compound, symmetry, method, result
Y2W2C3, C2/m, r²SCAN, "electrons per atom (filled shells, Y 4d) 2.0; electrons per atom (filled shells, W 5d) 4.7; band centre from the Fermi level (filled shells, W 5d) -3.33 eV; electrons per atom (filled shells, C 2p) 3.2; band centre from the Fermi level (filled shells, C 2p) -3.73 eV"
La2Pt4Ga5, Fmmm, r²SCAN, volume 19.4 Å³/atom
InNb4S8, F-43m, r²SCAN, mean Bader basin volume (In) 18.2 Å³; mean Bader basin volume (Nb) 13.2 Å³; mean Bader basin volume (S) 24.2 Å³
C14H16MnN2O6, P21/c, r²SCAN+rVV10, mean Bader basin volume (N) 14.2 Å³; mean Bader basin volume (H) 5.1 Å³; mean Bader basin volume (Mn) 10.0 Å³; mean Bader basin volume (C) 9.3 Å³; mean Bader basin volume (O) 16.9 Å³